Calculated properties

the reactant complex of the gas-phase addition MoO2Cl2 + H2O → MoO(OH)2Cl2, singlet by ωB97X-D3(BJ) → entropy relative to the separated reactants at 298 K and 1 bar -133.5 J/(mol K), Σq_Hirshfeld (atoms of reactant 1) -0.14 e
the reactant complex of the gas-phase reaction HfI4 + SiH(OSiH3)3 → HfHI3 + SiI(OSiH3)3, singlet; second reactant: a molecular model of a hydride; surface modeled: silica by ωB97X-D3(BJ) → entropy relative to the separated reactants at 298 K and 1 bar -197.0 J/(mol K), hafnium–oxygen interatomic distance for the additional bond joining the reactants 2.30 Å, Mayer bond index of the additional Hf–O bond joining the two reactants 0.30, Σq_Hirshfeld (atoms of reactant 1) -0.02 e
reactant complex (RC) of the protolysis AlH(CH₃)₂(g) + CH₃OH(g) → AlH(CH₃O)(CH₃)(g) + CH₄(g), S = 0 by ωB97X-D3(BJ) → entropy relative to the separated reactants at 298 K and 1 bar -153.7 J/(mol K), Σq_Hirshfeld (atoms of reactant 1) -0.29 e
product-side complex in the gas-phase protolytic ligand exchange TiCl₄ + N₂H₄ → Ti(NH₂NH)Cl₃ + HCl, S = 0 by ωB97X-D3(BJ) → entropy relative to the separated reactants at 298 K and 1 bar -130.2 J/(mol K), Σq_Hirshfeld (atoms of reactant 1) -0.24 e
the reactant complex of the gas-phase oxidative addition Ni(PF3)3 + NH3 → NiH(NH2)(PF3)3, singlet by ωB97X-D3(BJ) → entropy relative to the separated reactants at 298 K and 1 bar -148.7 J/(mol K), Σq_Hirshfeld (atoms of reactant 1) -0.26 e
reactant complex of the gas-phase ligand exchange Ni(acac)2 + AlCl3 → Ni(acac)Cl + Al(acac)Cl2, triplet; acac: acetylacetonate by ωB97X-D3(BJ) (remark: a ground state's spin is unsure) → entropy relative to the separated reactants at 298 K and 1 bar -183.3 J/(mol K)
intermediate of the gas-phase ligand exchange Ru(EtCp)(dmpd) + AlH3 → RuH(dmpd) + AlH2(EtCp), singlet, with both the old and the new bonds; dmpd: 2,4-dimethylpentadienyl by ωB97X-D3(BJ) → entropy relative to the separated reactants at 298 K and 1 bar -159.5 J/(mol K), ruthenium–aluminum interatomic distance for the additional bond joining the reactants 2.39 Å, Mayer bond index of the additional Ru–Al bond joining the two reactants 0.60, ruthenium–hydrogen interatomic distance for the additional bond joining the reactants 1.72 Å, Mayer bond index of the additional Ru–H bond joining the two reactants 0.42, Σq_Hirshfeld (atoms of reactant 1) -0.01 e
product complex of the gas-phase ligand exchange RhCl(CO)2 + Al(N(CH3)2)3 → Rh(N(CH3)2)(CO)2 + Al(N(CH3)2)2Cl, S = 0 by ωB97X-D3(BJ) → entropy relative to the separated reactants at 298 K and 1 bar -215.4 J/(mol K), rhodium–nitrogen interatomic distance for the additional bond joining the reactants 2.13 Å, Mayer bond index of the additional Rh–N bond joining the two reactants 0.39, Σq_Hirshfeld (atoms of reactant 1) -0.05 e
reactant complex of the gas-phase oxidative addition Rh(C2H4)(acac) + Si2H6 → Rh(C2H4)(SiH3)2(acac), singlet; acac: acetylacetonate by ωB97X-D3(BJ) → entropy relative to the separated reactants at 298 K and 1 bar -171.3 J/(mol K), rhodium–hydrogen interatomic distance for the additional bond joining the reactants 1.59 Å, Mayer bond index of the additional Rh–H bond joining the two reactants 0.57, Σq_Hirshfeld (atoms of reactant 1) 0.12 e
intermediate in the gas-phase ligand-exchange reaction WF₆ + BCl₃ → WClF₅ + BCl₂F, spin multiplicity 1, containing both the breaking and the forming bonds by ωB97X-D3(BJ) → entropy relative to the separated reactants at 298 K and 1 bar -150.6 J/(mol K), Σq_Hirshfeld (atoms of reactant 1) 0.10 e
the reactant complex of the gas-phase addition MoO2Cl2 + NH3 → Mo(NH2O)(OH)Cl2, singlet by ωB97X-D3(BJ) → entropy relative to the separated reactants at 298 K and 1 bar -143.6 J/(mol K), molybdenum–nitrogen interatomic distance for the additional bond joining the reactants 2.29 Å, Mayer bond index of the additional Mo–N bond joining the two reactants 0.44, Σq_Hirshfeld (atoms of reactant 1) -0.27 e
entrance-channel complex of the gas-phase HfCl₄ + Si(OSiH₃)₃ → HfCl₃ + SiCl(OSiH₃)₃ reaction, doublet; second reactant: a molecular model of an E′ centre, which is a threefold Si with an unpaired electron; surface modeled: silica by ωB97X-D3(BJ) → entropy relative to the separated reactants at 298 K and 1 bar -201.3 J/(mol K), hafnium–silicon interatomic distance for the additional bond joining the reactants 3.08 Å, Mayer bond index of the additional Hf–Si bond joining the two reactants 0.19, hafnium–oxygen interatomic distance for the additional bond joining the reactants 2.29 Å, Mayer bond index of the additional Hf–O bond joining the two reactants 0.31, Σq_Hirshfeld (atoms of reactant 1) -0.09 e
product complex of the gas-phase ligand exchange Ir(acac)(CO)2 + AlI3 → IrI(CO)2 + Al(acac)I2, singlet; acac: acetylacetonate by ωB97X-D3(BJ) → entropy relative to the separated reactants at 298 K and 1 bar -176.5 J/(mol K), iridium–iodine interatomic distance for the additional bond joining the reactants 2.68 Å, Mayer bond index of the additional Ir–I bond joining the two reactants 0.48, Σq_Hirshfeld (atoms of reactant 1) -0.02 e
intermediate of the gas-phase abstraction MoO2Br2 + SiH3 → MoO2Br + SiH3Br, doublet, with both the old and the new bonds, off the path by ωB97X-D3(BJ) → entropy relative to the separated reactants at 298 K and 1 bar -138.2 J/(mol K), Σq_Hirshfeld (atoms of reactant 1) -0.20 e, total spin population on the atoms of the first reactant 0.97
the product complex of the gas-phase oxygen transfer Ru(C6H6) + N2O → RuO(C6H6) + N2, triplet by ωB97X-D3(BJ) (ωB97X-V for some structures) → entropy relative to the separated reactants at 298 K and 1 bar -119.8 J/(mol K)
the product complex of the gas-phase protolysis Co(CH2CHCH2)(CO)3 + CH3OH → Co(CH3O)(CO)3 + CH3CHCH2, singlet by ωB97X-D3(BJ) → entropy relative to the separated reactants at 298 K and 1 bar -154.8 J/(mol K), Σq_Hirshfeld (atoms of reactant 1) 0.23 e
an intermediate of the gas-phase silylation Ir(acac)(CO)2 + SiHCl3 → Ir(SiCl3)(CO)2 + Hacac, singlet, whose only reacting bonds are the old Ir-O and the new Ir-Si; Hacac: acetylacetone (enol), acac: acetylacetonate by ωB97X-D3(BJ) → entropy relative to the separated reactants at 298 K and 1 bar -161.6 J/(mol K), iridium–hydrogen interatomic distance for the additional bond joining the reactants 1.60 Å, Mayer bond index of the additional Ir–H bond joining the two reactants 0.83, Σq_Hirshfeld (atoms of reactant 1) 0.22 e
product complex of the gas-phase ligand exchange Ir(acac)(cod) + Si2H6 → IrH(cod) + CH3C(O)CHC(CH3)OSiH2SiH3, singlet; acac: acetylacetonate, cod: 1,5-cyclooctadiene by ωB97X-D3(BJ) → entropy relative to the separated reactants at 298 K and 1 bar -190.1 J/(mol K), r(Ir-Si) for the shorter additional inter-reactant bond 2.32 Å, Ir–Si Mayer bond order (shorter extra bond linking the reactants) 0.86, d(Ir–Si) of the longer extra bond linking the two reactants 2.41 Å, MBO(Ir–Si) for the longer additional inter-reactant bond 0.72, carbon–silicon interatomic distance for the additional bond joining the reactants 2.84 Å
post-reaction complex of the ligand exchange Co(CH₂CHCH₂)(CO)₃ + SiH₂Cl₂ → CoH(CO)₃ + SiHCl₂CH₂CHCH₂ in the gas phase, S = 0 by ωB97X-D3(BJ) → entropy relative to the separated reactants at 298 K and 1 bar -182.7 J/(mol K), Σq_Hirshfeld (atoms of reactant 1) -0.04 e
pre-reaction complex of the gas-phase ligand exchange NiCl₂ + Si₂H₆ → NiHCl + SiH₃SiH₂Cl, multiplicity = 3 by ωB97X-D3(BJ) → entropy relative to the separated reactants at 298 K and 1 bar -143.5 J/(mol K), nickel–silicon interatomic distance for the additional bond joining the reactants 2.69 Å, Mayer bond index of the additional Ni–Si bond joining the two reactants 0.25, nickel–hydrogen interatomic distance for the additional bond joining the reactants 1.84 Å, Mayer bond index of the additional Ni–H bond joining the two reactants 0.25, Σq_Hirshfeld (atoms of reactant 1) -0.26 e
reactant complex (RC) of the protolysis WCl₆(g) + N₂H₄(g) → W(NH₂NH)Cl₅(g) + HCl(g), S = 0 by ωB97X-D3(BJ) → entropy relative to the separated reactants at 298 K and 1 bar -156.6 J/(mol K), Σq_Hirshfeld (atoms of reactant 1) -0.25 e
post-reaction complex of the ligand exchange SiH₂Cl₂ + AlH₃ → SiH₃Cl + AlH₂Cl in the gas phase, S = 0 by ωB97X-D3(BJ) → entropy relative to the separated reactants at 298 K and 1 bar -125.5 J/(mol K), chlorine–aluminum interatomic distance for the additional bond joining the reactants 2.49 Å, Mayer bond index of the additional Cl–Al bond joining the two reactants 0.37, Σq_Hirshfeld (atoms of reactant 1) 0.03 e
post-reaction complex of the ligand exchange Si(OCH₃)₄ + AlH₃ → SiH(OCH₃)₃ + AlH₂(CH₃O) in the gas phase, S = 0 by ωB97X-D3(BJ) → entropy relative to the separated reactants at 298 K and 1 bar -167.6 J/(mol K), oxygen–aluminum interatomic distance for the additional bond joining the reactants 1.86 Å, Mayer bond index of the additional O–Al bond joining the two reactants 0.60, Σq_Hirshfeld (atoms of reactant 1) 0.04 e
prereaction adduct in the vapor-phase silylation AlH(CH₃)₂ + Si₂Cl₆ → AlH(SiCl₃)(CH₃) + SiCl₃CH₃, S = 0 by ωB97X-D3(BJ) → entropy relative to the separated reactants at 298 K and 1 bar -165.6 J/(mol K), aluminum–chlorine interatomic distance for the additional bond joining the reactants 2.51 Å, Mayer bond index of the additional Al–Cl bond joining the two reactants 0.33, Σq_Hirshfeld (atoms of reactant 1) -0.13 e